DFT results

Crystal; Space group; Case; Functional; Remark; Average electron effective mass [m_e]
RbGeBrI2; Cm; +1.2% uniaxial strain along [001]; DFT-PBEsol; -; 0.26
HgNa2O2; No. 139; -; GLLB-SC; -; 0.75
Al3ScN4; No. 156; -; WC; -; 0.93
ZnN2O6; Pa-3; +3% uniaxial strain along [111]; DFT-PBEsol; -; 5.48
cadmium chloride; No. 136; -; DFT (LDA); -; 0.29
ZrSi5C6; No. 156; -; GLLB-SC; -; 0.45
beta-tin nitride; -; -; DFT-r2SCAN; -; 0.09
SnZrS3Se; No. 156; (0001) in-plane biaxial strain of +1.5%; r²SCAN+rVV10; doubtful: the result may have an error that comes from the set-up or the analysis; 0.60
SnSi2GeSe8; No. 3; -; DFT-PBEsol; -; 0.43
Al2B2N3P; No. 25; at 2 gigapascals; SCAN; -; 0.42
ZnSn2MgO4; No. 129; -; PBE+D3(BJ); -; 0.42
CuLu3S3Te2; No. 189; -; PBEsol+D3; -; 0.60
Mg2CdIn2SiO8; Cm; -1.6% biaxial strain in the (001) plane; DFT-r2SCAN; -; 0.30
GaInO3; No. 148; -; revPBE; -; 0.17
TiPBr; No. 156; -; PBE+D3(BJ); doubtful; 1.08
Zn3MgO4; No. 9; (001) in-plane biaxial strain of -1%; DFT-r2SCAN; -; 0.25